DFT results

NiCo<sub>4</sub>Te<sub>10</sub> in Pnnm by r2SCAN meta-GGA -> net magnetic moment μ 0.40 μ_B/atom